Calculated properties

Formula; Space group; Functional; Result; lab value
Ag4O9Y4; Pm; DFT (r2SCAN); atomic volume 15.5 A^3/atom; -
B5Ce2Sc; Pmma; DFT (PBE); "modulus of rigidity (G) 113 GPa; Young's modulus (Y) 259 GPa"; -
LiNdMg2; Fm-3m; DFT (r2SCAN); "theoretical density 3.27 g cm⁻³; energy relative to competing phases 84 meV per atom; density of states at the Fermi energy 0.43 per eV per atom"; -
Fe4CuAl8; I4/mmm; DFT (r2SCAN); atomic volume 12.5 A^3/atom; -
Ca2Hf3O8; Pm; DFT (r2SCAN); magnetic moment 0.00 μB per atom; -
Co2Fe4IrNi; P4/mmm; DFT (r2SCAN); lowest energy among non-FM spin configurations, referenced to FM 181 meV per magnetic atom; -
Cu2NbS4Tl; P2; r2SCAN+rVV10; formation energy -0.71 eV atom⁻¹; -
CoMgMn3Ni3; R-3m; DFT (r2SCAN); magnetic moment 1.75 μB per atom; -
As2Ni2Sr; P4/nmm; DFT (r2SCAN); bulk modulus B 99 GPa; -
KInS2; R-3m; DFT (r2SCAN); "theoretical density 3.77 g cm⁻³; energy relative to competing phases 34 meV per atom; E_coh 3.42 eV atom⁻¹"; -
LiV2Ru4As; P4/mmm; DFT (r2SCAN); atomic volume 12.9 A^3/atom; -
aluminum monophosphide; R3m; hybrid DFT (HSE06); theoretical min. direct gap 3.54 eV; AlP (zincblende, F-43m): smallest direct gap = 3.62 eV (298 K)
BBeNi4; P4/nbm; DFT (r2SCAN); bulk modulus B 238 GPa; -
CdCs2SnTe4; I-42m; r2SCAN+rVV10; theoretical min. direct gap 1.60 eV; -
tungsten tetraboride; P6_3/mmc; DFT (r2SCAN); "theoretical density 9.13 g cm⁻³; E_coh 6.79 eV atom⁻¹; density of states at the Fermi energy 0.09 per eV per atom"; -
PuS; R-3m; DFT (r2SCAN); magnetic moment 0.00 μB per atom; -